Calculated properties

1. first transition state in the aqueous cleavage of the Ge-O bond of Ge(OH)3-OH by HF with H3O⁺, 3 further explicit waters, etchant at 1 mol/L, its parts already together, associative path; at this point: Ge-F forms and H transfer: ωB97M-V/SMD//B3LYP-D4 WBI(Ge–O_leaving) 0.73, q_IAO(central Ge) 1.77 e, leaving O atom charge (IAO) -0.83 e, WBI(Ge–F, forming) 0.18
2. 5-atom W cluster on the bare, p(2×2)-reconstructed Si(100) surface with buckled dimers: r²SCAN+rVV10 (remark: this method missed its lab check; reactions weren't searched for, so a lower one may exist) energy of a surface-bond-breaking form relative to the ground-state intact form -1.40 eV
3. the reaction SiCl2I2* → SiClI2* + Cl* on Si-terminated MnP-type RhSi(011) (axes b < a < c): RPBE//rev-vdW-DF2 (remark: a reactant or product has no intact minimum; further bonds break past the saddle; the reactant is unbound in this method, so this means little) E_TS − E_IS, with the adsorbed reactant as initial state 0.35 eV
4. Ni2ZrAl (space group Fm-3m): DFT-r2SCAN (remark: not checked against measurements; the lattice has imaginary phonons at 295 K in one or more functionals) ballistic conductance per unit area across the (001) plane 0.701 ×10¹⁵ S/m², ballistic conductance per unit area across the (110) plane 0.783 ×10¹⁵ S/m², ballistic conductance per unit area across the (111) plane 0.848 ×10¹⁵ S/m², mean ballistic G/A, averaged over all planes 0.789 ×10¹⁵ S/m²
5. gas-phase oxidative addition of CH3CH2I to Co(CO)3 to form Co(C2H5)I(CO)3: PBE0-D3(BJ)//ωB97X-D3(BJ) (remark: the same calculation in ωB97M-V missed its lab check on activation energies; backside and radical paths weren't searched) doublet TS enthalpy relative to isolated reactants (T = 298 K) 51.0 kJ/mol
6. ZnInGaO4 (IGZO) (space group R3m), Ir-on-In substitution: DFT-HSE06 spectral width of the emission at T = 300 K (h⁺ capture, initial q = 0) 0.54 eV
7. oxidative attack by H2O2 on the Si–H bond of SiH2F-H in water, 3 further explicit waters, etchant at 1 mol/L, multistep oxidation: LC-ωPBE-D3(BJ)/SMD//B3LYP-D4 (remark: this method missed its lab check) ΔG‡ at 25 °C (maximum rise in G from the reactants or any prior minimum) 119.6 kJ/mol, log10(k_Eyring/s⁻¹) per bond at 25 °C with 1 mol/L etchant -8.2
8. amorphous In-Ga-Zn-O (In:Ga:Zn = 2:2:1), Ga atom (bonded to 4 O; 2.90 Å from the defect) at interstitial H (charge -1; as a hydroxyl; nearest metals Zn at 2.4 Å, In at 2.7 Å, In at 2.8 Å, Ga at 2.9 Å and In at 3.1 Å): HSE06 on r²SCAN geometries (remark: such values missed their lab check; a learned potential made the glass; metals trap two of the electrons, and in HSE06 such forms are almost never as stable as charge +1) ⁷¹Ga QCC (C_Q) 25.8 MHz
9. amorphous SiO2 with 4.1×10¹⁴ OH/cm², reaction O-H* + Ru(EtCp)2 → O-Ru(EtCp)* + EtCpH (Ru(EtCp)2 = bis(ethylcyclopentadienyl)ruthenium) at a full inhibitor layer of CF3COOH (bound by CF3COOH + OH* → C2O2F3* + H2O; 3.4 per nm²), less one molecule per cell,, 1.45 nm² cell: r²SCAN+rVV10 (remark: an unconfirmed saddle; one patch of a glass that a learned potential made; the slab has a lower form) reacting H-C distance at the transition state 1.31 angstrom, reacting Ru-O distance at the transition state 2.30 angstrom, reacting O-H distance at the transition state 1.26 angstrom, shortest reacting Ru–C distance at the TS (of 5) 2.18 angstrom, r_TS(Ru–C), longest of 5 reacting contacts 2.89 angstrom
10. freestanding rutile-type GeO2 (P42/mnm) nanosheet with (001) faces and a thickness of 10 cation layers, bare: r²SCAN+rVV10 (remark: not checked against measurements; the k-mesh can miss a band edge) electron affinity from the bulk CBM, averaged over both surfaces 4.66 eV
11. tetragonal (P42/nmc) ZrO2 with Ce on 6.25% of the cation sites, clamped to the polar phase's (001) plane at +2% biaxial strain, in its own lowest orientation, one quasi-random Zr30Ce2O64 cell: DFT-PBEsol (remark: not checked against measurements; the tetragonal cell is distorted, and is tetragonal only on average) smallest pseudocubic lattice constant 5.152 angstrom, intermediate-length cell edge in the pseudocubic setting 5.179 angstrom, longest edge of the pseudocubic cell 5.379 angstrom
12. AlMe2Cl on the clean (10-10) surface of ruthenium, coverage 1.09 per nm², reacted: split into AlCH3 (on Ru), CH3 (on Ru) and Cl (on Ru), 1 Al-C and 1 Al-Cl bonds opened: rev-vdW-DF2 (remark: the same calculation in r2SCAN+rVV10 missed its lab check; counts from the monomer, though the vapour can be largely dimers; other products may be lower) ΔE_ads, reactive, from the gas phase (exothermic < 0) -3.46 eV
13. amorphous In-Ga-Zn-O (In:Ga:Zn = 1:2:1), O atom (neighbours Ga at 1.84 Å (which has 4 O), Zn at 1.95 Å (4 O), Ga at 1.98 Å (5 O)), defect-free, quenched sample 4: DFT-r2SCAN (remark: not checked against measurements; a learned potential made the glass) initial-state O 1s core-level shift (CLS) from the mean O binding energy in the defect-free film -0.06 eV
14. gaseous [HfMe4]2: PBE0-D3(BJ) molecular dipole moment 2.43 D, HOMO level -7.12 eV, calculated E_LUMO − E_HOMO 5.91 eV, zero point energy 725.0 kJ/mol, absolute entropy at 298 K (standard state) 665 J/(mol K), harmonic vibrational frequency of the most intense IR band 1176 cm⁻¹
15. the aqueous oxidation of the Si-C bond of Si(OH)3-CH2SiH3 (a cluster model of SiC or SiCO) by HO2⁻, 3 further explicit waters, etchant at 1 mol/L, multistep oxidation: LC-ωPBE-D3(BJ)/SMD//B3LYP-D4 (remark: this method missed its lab check; the change with temperature is unreliable) log10(k_Eyring/s⁻¹) per bond at 80 °C with 1 mol/L etchant -10.2
16. clean copper (111) surface, reaction Ru(EtCp)2 → C14H17Ru* + H* (by C-H scission; Ru(EtCp)2 = bis(ethylcyclopentadienyl)ruthenium) at a full inhibitor layer of 1,3-dimethylimidazol-2-ylidene (bound by IMe → C5H7N2* + ½ H2; 3.4 per nm²), less one molecule per cell,, 1.48 nm² cell: r²SCAN+rVV10 (remark: not checked against measurements; an unconfirmed saddle) transition-state energy referenced to the reactants at infinite separation 0.83 eV, activation energy E_a referenced to the adsorbed state 1.71 eV, increase in TS energy caused by the inhibitor, relative to the uninhibited surface, each at its best site 0.87 eV
17. Ge/Ti co-doped tetragonal ZrO2 (P42/nmc) with 3.12% Ge and 3.12% Ti on the cation sites, stress-free, one quasi-random Zr30GeTiO64 cell: DFT-HSE06 (remark: not checked against measurements) smallest pseudocubic lattice constant 5.065 angstrom, intermediate-length cell edge in the pseudocubic setting 5.068 angstrom, longest edge of the pseudocubic cell 5.216 angstrom
18. gas-phase dissociation SnMeF3 → SnF3 + CH3: CCSD(T)//ωB97X-D3(BJ) (remark: not checked against measurements) BDE at 0 K 3.13 eV
19. bare Mo(110), N atom (in C8H24N4Ta; bonded to 2 C and Ta, and to Mo of the surface; N-C 1.45 to 1.47 Å, N-Ta 2.35 Å, N-surface Mo 2.19 Å) of reacted Ta(NMe2)5 (split into C8H24N4Ta (on Mo) and C2H6N (on Mo)), coverage 0.89 per nm²: PBEsol ΔSCF on r²SCAN+rVV10 geometries (remark: not checked against measurements; other products may be lower) N 1s XPS chemical shift vs. the mean for inequivalent N atoms bonded to 2 C and Ta in gas-phase Ta[N(CH3)2]5 (adsorbate-free surface work function added) 0.50 eV
20. SiI adsorbed on Si-terminated hexagonal MoSi2(10-11): rev-vdW-DF2 (remark: this method missed its lab check) formation energy referenced to gas-phase SiH4, HI and H2 -1.83 eV
21. aqueous reaction Si(NHSiH3)2F-NHSiH3 + F⁻ (Si–N cleavage, SiN_x cluster model), 3 further explicit waters, etchant at 1 mol/L, associative path: DLPNO-CCSD(T)/CBS//B3LYP-D4 plus ωB97M-V/SMD solvation (remark: this method missed its lab check; ωB97M-V's Si-N barriers are far below those from measured etch rates) ΔG‡ at 25 °C (maximum rise in G from the reactants or any prior minimum) 89.1 kJ/mol, log10(k_Eyring/s⁻¹) per bond at 25 °C with 1 mol/L etchant -2.8
22. gaseous WCl5(SH)⁻, doublet, anion of: pentachloro(sulfanyl)tungsten: ωB97X-D3(BJ) highest Hirshfeld spin population among the chlorine atoms 0.08, Hirshfeld spin population on the sulfanyl ligand 0.01
23. the gas-phase ion-pair formation e⁻ + AlCl3 → AlCl2⁺ + Cl⁻ + e⁻: r²SCAN-D4//ωB97X-D3(BJ) (remark: not checked against measurements) minimum energy thermochemically required for the reaction at 0 K 9.25 eV
24. zinc-blende Ge0.5Si0.5, P interstitial, ordered model, charge +1, no free-carrier scattering, 1e20 defects/cm³: HSE06 (partly with r²SCAN force constants) + T-matrix and Boltzmann transport (remark: the same calculation in r2SCAN missed its lab check on dopants that give free carriers; from a small supercell, whose images affect the defect strongly; the real, disordered material conducts heat much less well; rough, as an atom is too loosely held to be harmonic) lattice thermal conductivity at 300 K with defect scattering from force-constant changes only (defect mass neglected) 57.9 W/(m·K)
25. one N atom replacing one O atom in amorphous In-Ga-Zn oxide (In:Ga:Zn atomic ratio 2:1:2), at an O site originally bonded to Ga at 1.82 Å, In at 2.17 Å, In at 2.27 Å, In at 2.31 Å: DD-PBE0 (remark: a learned potential made the glass; not checked against measurements, and a related check on crystals missed; a single hole may be bound too weakly; one site in one model) charge-state transition level (0/1+) under the CBM 1.30 eV, charge-state transition level (1−/0) under the CBM 1.68 eV, charge-state transition level (0/1+) referenced to the VBM 1.85 eV, charge-state transition level (1−/0) referenced to the VBM 1.47 eV
26. gaseous VS2, name: vanadium disulfide: ωB97M-V//ωB97X-D3(BJ) (remark: spin-contaminated) energy change of the cation on relaxation from the neutral geometry (with rearrangement) -1.55 eV
27. head-to-tail 90° (011) domain wall in Pca2_1 Hf0.5Zr0.5O2 containing the Y_Hf–V_O defect complex, a twin that exchanges b and c, by the operation (a,c,b), cations ordered in planes that alternate along a, charge +1, defect at (0, 0, 0) and (0.25, -0.25, -0.25) of the non-polar parent's cell, 3-fold O site, one defect per 75 Å² of wall: r²SCAN on r²SCAN+rVV10 geometries (remark: not checked against measurements; the periodic cell distorts the wall's potential step; uncorrected for its images' field, which can attract the wall) absolute value of the defect energy difference between the two domains 0.000 eV
28. gas-phase negative ion formation via e⁻ + RhH(OAc)2 → Rh(OAc)2 + H⁻: ωB97M-V//ωB97X-D3(BJ) (remark: not checked against measurements) minimum energy thermochemically required for the reaction at 0 K 1.73 eV
29. clean GaAs (110), reaction P (adatom) + As (top layer) → P (top layer) + As (adatom) (an adatom's exchange into the top layer), 1.35 nm² cell: transition-state theory on rev-vdW-DF2//r²SCAN+rVV10 (remark: not checked against measurements; a lower path may exist) log10 of the rate constant in s⁻¹ at 400 °C 8.2, log10 of the rate constant in s⁻¹ at 550 °C 8.9, log10 of the rate constant in s⁻¹ at 700 °C 9.5
30. Ca (single atom) / free-standing pristine 1L 1H-WSe2: HSE06+rVV10 on r²SCAN+rVV10 geometries (remark: not checked against measurements) through-plane migration barrier across the sheet from the landing site 4.37 eV
31. In-substituted Pbca ZrO2 (antipolar orthorhombic), In/(all cations) = 6.25%, compensating O vacancy site fraction = 1.56%, stress-free, one quasi-random Zr30In2O63 cell: r²SCAN+rVV10 (remark: not checked against measurements) total energy relative to the ferroelectric orthorhombic phase (Pca21) -10.7 meV per formula unit
32. an O vacancy near the interface of orthorhombic Hf0.5Zr0.5O2(100) on amorphous SiO2, 1.9 Å into the amorphous SiO2 from interface 1, at a site bonded to 2 Si: HISS (remark: one site in one model; a metastable level in HSE06; the defect moves or rebonds away from this site; a nearby site is lower; a lower state of another sort isn't counted; not converged with the cell's size; the same calculation in HSE06 missed its lab check) position of the +2/+1 level above the valence-band top of orthorhombic Hf0.5Zr0.5O2 4.20 eV